| compound | space group | theory | plasma energy [eV] | vF,rms [×10⁵ m/s] | resistivity–mean free path product (ρλ) [×10⁻¹⁶ Ω m²] | ωp,min [eV] | largest principal plasma frequency [eV] | product of bulk resistivity and mean free path (ρ0λ) along the optimal axis [×10⁻¹⁶ Ω m²] |
|---|---|---|---|---|---|---|---|---|
| MoNiAu2 | P4mm | DFT (r2SCAN) | 5.11 | 4.64 | 9.60 | 4.33 | 5.46 | 8.37 |
| MoRuB | Pnma | DFT (r2SCAN) | 3.50 | 3.49 | 15.8 | 2.13 | 5.12 | 7.94 |
| Fe2Co3Ir2 | #12 | DFT (r2SCAN) | 4.11 | 3.17 | 10.6 | 3.74 | 4.56 | 8.64 |
| La7SbBr12 | #148 | r2SCAN+rVV10 | 1.03 | 1.93 | 97.9 | 0.69 | 1.49 | 51.7 |